First-principles data

When the reaction [C2H3O2]* + MoO2Br2 → Br* + [C2H3O2]MoO2Br at a full inhibitor layer of acetic acid (bound by AcOH + OH* → C2H3O2* + H2O; 3.4 per nm²), less one molecule per cell, on amorphous SiO2 with 4.1 OH per 100 Å² of surface (supercell area 1.45 nm², p_gas = 10 Pa) is calculated with transition-state theory on ωB97M-V//r2SCAN+rVV10 (remark: not checked against measurements; one patch of a glass that a learned potential made; the slab has a lower form; with estimated vibrations), the log10 of the net rate per site in s⁻¹, ignoring competing reactions (250 °C) is -10.7, the log10 of the net rate per site in s⁻¹, ignoring competing reactions (400 °C) is -8.5 and the log10 of the net rate per site in s⁻¹, ignoring competing reactions (550 °C) is -7.1.
When one N2 molecule in amorphous ZrO2 (at one cell's lowest site, centred 2.21 Å from the nearest atom of the undisturbed glass, closest contact N to O 2.24 Å) is calculated with PBE0-D3(BJ) on r2SCAN+rVV10 geometries (remark: not checked against measurements; a learned potential made the glass; for the intact gas, which may also react with the glass), the solution energy (from the free gas, negative if bound) is 1.15 eV.
When Mg substituting for Al at the (112) antiphase boundary in cubic nickel monoaluminide (Pm-3m) (R = 1/2[11-1]) is calculated with PBEsol on r2SCAN geometries (remark: not checked against measurements), the segregation energy (on the site nearest the fault plane, negative if bound) is -0.149 eV.
We ran rev-vdW-DF2 on MoBr3 (P63/mcm) (remark: not checked against measurements; has imaginary modes; open d shells are described poorly without a U) and found that its harmonic enthalpy of formation at 298 K (from solid Mo and Br2 gas at 1 bar) is -0.759 eV/atom.
We ran r2SCAN on HSE06 geometries on Cu on Ti's site in rutile TiO2 (P42/mnm) (charge 0, spin 3/2, about C1 symmetry, nucleus: O with 1 Cu at 1.97 Å and 2 Ti at 2.14 to 2.17 Å, 1.97 Å from the atom with the most spin) (remark: a lower, rearranged state exists) and found that its quadrupole coupling eQVzz/h of ¹⁷O is -11.2 MHz and its net spin on the atom (in its Voronoi cell) is 0.963 electrons.
We ran r2SCAN+rVV10 on a vacuum-separated HfO2 (111) slab containing 5 cation planes and constructed from the non-centrosymmetric orthorhombic structure (space group Pca2_1) (c as polar axis, positive polar surface decorated with Cl⁻ and negative one with H⁺, areal density 1 per 45 Å² each) (remark: not checked against measurements) and found that its spacing between cation layers 1 and 2 (counted from the polarization's positive face) is 2.940 Å, its spacing between cation layers 2 and 3 (counted from the polarization's positive face) is 2.934 Å, its spacing between cation layers 3 and 4 (counted from the polarization's positive face) is 2.942 Å and its spacing between cation layers 4 and 5 (counted from the polarization's positive face) is 2.927 Å.
We ran PBE0-D3(BJ)//ωB97X-D3(BJ) on the gas-phase dissociative electron attachment e⁻ + GaF(NH2) → Ga(NH2) + F⁻ (remark: not checked against measurements) and found that its thermochemical threshold energy at 0 K is 0.25 eV.
When an O atom (bonded to 2 In and 1 Zn; 2.99 Å from the defect) at an O vacancy holding one H (charge -1; as H on metal; the missing O was bonded to 1 In, 1 Ga and 2 Zn; nearest metals Ga at 1.9 Å, In at 2.2 Å, Zn at 2.2 Å, Zn at 2.7 Å and Zn at 3.6 Å) in melt-quenched amorphous InGaZnO4 (quench rate 270 K/ps) is calculated with HSE06 on r2SCAN geometries (remark: such values missed their lab check; a learned potential made the glass; it may ionize in a larger cell; metals trap two of the electrons, and in HSE06 such forms are almost never as stable as charge +1), the quadrupole coupling C_Q of ¹⁷O is 5.93 MHz.
We ran r2SCAN+rVV10//rev-vdW-DF2 on the reaction tmm* + O* → CH2C(CH)CH2* + OH* on Ru(0001) (tmm: trimethylenemethane) (remark: not checked against measurements) and found that its reaction energy (each species adsorbed separately) is 0.95 eV.
When the reaction O-H* + WF6 → O-WF5* + HF on amorphous Al2O3 with 7.2 OH per 100 Å² of surface (supercell area 1.11 nm², p_gas = 10 Pa) is calculated with transition-state theory on ωB97M-V//r2SCAN+rVV10 (remark: r2SCAN+rVV10 missed its lab check on sticking probabilities; a higher saddle may lie on the way; includes a surface proton's move; one patch of a glass that a learned potential made; other bonds change too; the slab has a lower form), the Arrhenius activation energy of the reaction from the adsorbed state (250 °C) is 1.31 eV and the log10 of the rate constant of the reaction from the adsorbed state in s⁻¹ (250 °C) is 1.3.
We ran DFT (LDA) on Mn at the Σ3 (112)[1-10] symmetric tilt grain boundary (coherent twin) in bcc Mo (substituting for Mo, 1.37 solute atoms per nm²) (remark: the functionals differ on the solute's moment) and found that its magnetic moment of the Mn solute is 1.93 μB.
We ran B2GP-PLYP-D3(BJ)//ωB97X-D3(BJ) on the reaction TeI2(g) → TeI(g) + I(g) (remark: not checked against measurements) and found that its bond dissociation energy at 0 K is 1.52 eV.